Simulation summary

We ran r²SCAN on ReHfSi (space group P-62m) and found that its states at the Fermi level per eV per atom of its element (Hf 5d) is 0.20, its states at the Fermi level per eV per atom of its element (Re 5d) is 0.35 and its states at the Fermi level per eV per atom of its element (Si 3p) is 0.064.
We ran r2SCAN+U shifted to the HSE06 gap on CePbTlCl6 (space group P-31c) and found that its refractive index at 589 nm (across c) is 1.73 and its refractive index at 589 nm (along c) is 1.69.